ordered Cu2Zn0.5Cd0.5SnS4 (space group C2), ε_biax = -2% in the (001) plane by DFT-r2SCAN → cell volume per atom 20.0 Å^3/atom
Ir2P2Y (space group P4/nmm) by DFT (LDA) → cell volume per atom 15.6 Å^3/atom